[r2SCAN] BaN3NbSn (Pna2_1, #33): ρ = 5.53 g cm⁻³, formation energy with respect to competing phases = -14 meV per atom, cohesive energy Ec = 5.25 eV/atom
[r2SCAN+rVV10] YAl3S6 (I41/acd): ρ = 3.01 g cm⁻³, formation energy with respect to competing phases = 117 meV per atom, cohesive energy Ec = 4.85 eV/atom
[r2SCAN] Ba2CaIrO6 (Fm-3m): ρ = 6.83 g cm⁻³, formation energy with respect to competing phases = -96 meV per atom, cohesive energy Ec = 5.43 eV/atom
[r2SCAN+U] Ni2AlO4 (Fd-3m): ρ = 5.16 g cm⁻³, formation energy with respect to competing phases = 51 meV per atom, total density of states (TDOS) at EF = 0.42 per eV per atom
[r2SCAN] Cu3TaO4 (R-3): ρ = 7.24 g cm⁻³, formation energy with respect to competing phases = 99 meV per atom, cohesive energy Ec = 5.42 eV/atom
[r2SCAN+U] NiO6RhSr2 (I4/m, #87): ρ = 5.99 g cm⁻³, formation energy with respect to competing phases = -3 meV per atom
[r2SCAN+U] AsF5MnSr3 (P4/nmm, #129): ρ = 4.58 g cm⁻³, formation energy with respect to competing phases = -85 meV per atom
[r2SCAN+rVV10] TiTeF8 (P21/c): ρ = 3.81 g cm⁻³, formation energy with respect to competing phases = 27 meV per atom, cohesive energy Ec = 4.39 eV/atom